Computed values

rubidium aluminum antimonide (Rb3AlSb2) (Ibam, orthorhombic) was studied in r²SCAN+rVV10, where its electric field gradient (EFG) Vzz at aluminum nuclei equals 0.157 ×10²¹ V/m², its ηQ(Al) equals 0.00, its magnitude of e²qQ/h at the Al site equals 0.557 MHz, its position of the highest-frequency peak in the aluminum NQR spectrum equals 0.167 MHz, its electric field gradient (EFG) Vzz at antimony nuclei equals -17.9 ×10²¹ V/m² and its ηQ(Sb) equals 0.27.
gadolinium technetium phosphide (GdTc2P2) (I4/mmm, tetragonal) was studied in r²SCAN, where its electric field gradient (EFG) Vzz at gadolinium nuclei equals -16.4 ×10²¹ V/m², its ηQ(Gd) equals 0.00, its magnitude of e²qQ/h at the Gd site equals 505 MHz, its position of the highest-frequency peak in the gadolinium NQR spectrum equals 253 MHz, its electric field gradient (EFG) Vzz at technetium nuclei equals 7.87 ×10²¹ V/m² and its ηQ(Tc) equals 0.00.
Within r²SCAN, CaGa4 (I4/mmm) is found to have a ratio of absorption cross-section to particle volume for a small sphere suspended in water at wavelengths of 400 to 700 nm of 9.0 μm²/μm³ and a ratio of absorption cross-section to particle volume for a small sphere suspended in water at wavelengths of 700 to 1350 nm of 4.4 μm²/μm³.
francium europium zinc telluride (FrEuZnTe3) (Cmcm, orthorhombic) was studied in r²SCAN+rVV10, where its electric field gradient (EFG) Vzz at zinc nuclei equals -2.73 ×10²¹ V/m², its ηQ(Zn) equals 0.37, its magnitude of e²qQ/h at the Zn site equals 8.04 MHz and its position of the highest-frequency peak in the zinc NQR spectrum equals 2.35 MHz.
Li3N2H4I (Cmc2_1, orthorhombic) was studied in r²SCAN, where its nitrogen 2p occupation number per atom equals 4.6, its occupied N 2p band centre relative to the VBM equals -2.58 eV, its hydrogen 1s occupation number per atom equals 0.4, its occupied H 1s band centre relative to the VBM equals -5.34 eV, its iodine 5p occupation number per atom equals 5.6 and its occupied I 5p band centre relative to the VBM equals -1.29 eV.
Within r²SCAN, calcium gold zinc nitride (Ca2AuZnN) (P2_1/m, monoclinic) is found to have a real part of the dielectric function at 633 nm of 2.4 and an imaginary dielectric function ε2(633 nm) of 6.0.
Within r²SCAN, lanthanum rhodium palladium arsenide (La2Rh3PdAs4) (P-4m2, tetragonal) is found to have an average partial charge on lanthanum by Bader partitioning of 1.61 e, an average partial charge on rhodium by Bader partitioning of -0.50 e, an average partial charge on palladium by Bader partitioning of -0.36 e and an average partial charge on arsenic by Bader partitioning of -0.34 e.
calcium magnesium palladium antimonide (Ca2MgPd3Sb4) (P-4m2, tetragonal) was studied in r²SCAN (remark: metallic, and in good metals electrons carry most of the heat), where its bulk-to-shear modulus ratio equals 3.84, its compressional wave velocity equals 3.96 km/s, its transverse acoustic velocity equals 1.74 km/s, its average elastic wave velocity vm equals 1.96 km/s, its T_Debye equals 205 K and its minimal lattice thermal conductivity (k_min) equals 0.51 W/mK.